Simulation summary

BeZnGe2P2As2 (P1)
functional: MS-PBEl
formation energy: -0.22 eV per atom

Ba6ZrS8 (Fm-3m)
functional: r2SCAN
formation energy: -2.33 eV per atom

Tl2HSBr (P21/m), +1% [100] uniaxial strain
functional: r2SCAN
unit-cell edge length a: 6.676 angstrom
unit-cell edge length b: 4.643 angstrom
lattice parameter c: 9.418 angstrom
mass density: 6.347 g/cm^3
average nearest-neighbor distance: 2.397 angstrom
shortest bond length from Tl to its first coordination sphere: 3.089 angstrom

BaRhO6I (P312)
functional: r2SCAN
unit-cell edge length a: 5.235 angstrom
lattice parameter c: 5.804 angstrom
mass density: 5.584 g/cm^3
average nearest-neighbor distance: 2.011 angstrom

ordered Al0.25Ga0.75O (C2)
functional: LDA
remark: doubtful: it includes the strain energy of another functional's geometry
formation energy: -2.07 eV per atom

ordered Cs0.5Rb0.5AuTeSe2 (C2), -0.5% [100] uniaxial strain
functional: HSE06
theoretical direct gap E_g,dir: 2.032 eV

Ag2GaTlO4 (P-3m1)
functional: LDA
remark: doubtful: it includes the strain energy of another functional's geometry
formation energy: -1.00 eV per atom

ordered La3Zn0.5Cd1.5 (Amm2)
functional: PBEsol
formation energy: -0.23 eV per atom

Rb2PdH2 (I4/mmm)
functional: LDA
lowest optical-branch frequency at the BZ center (negative for an imaginary mode): 53.73 cm^-1

Nb3Co4Cu (I4/mmm)
functional: MACE-MPA-0 (machine-learned potential)
lowest optical-branch frequency at the BZ center (negative for an imaginary mode): 97.69 cm^-1

Rb2NaAgTiSe4 (C222)
functional: HSE06
theoretical direct gap E_g,dir: 2.360 eV

Co2InGe2 (C2/m)
functional: PBEsol+DMFT
largest lasting magnetic moment of any d shell in the paramagnetic regime: 0.113 Bohr magnetons
max. d-shell μ_inst: 1.359 Bohr magnetons
quasiparticle mass enhancement factor m*/m_b: 1.359

EuB2 (I4/mmm)
functional: PBEsol
remark: not the ground state
mass density: 6.199 g/cm^3
average nearest-neighbor distance: 1.886 angstrom
unit-cell edge length a: 3.747 angstrom
lattice parameter c: 6.622 angstrom
average distance from the B site to the atoms in its nearest-neighbour shell: 1.564 angstrom

LuSc2Co3C6 (C2)
functional: HSE06
electronic density of states near the Fermi level (within about 0.4 eV): 0.207 states/eV per atom
highest Gamma-point phonon wavenumber of the calculated cell: 1420 cm^-1

BSi2Bi (I-42d)
functional: PBEsol
cell volume per atom: 19.1 Å³/atom

La3FeRu2Co6 (C2/m)
functional: SevenNet-0 (machine-learned potential)
formation energy: -0.08 eV per atom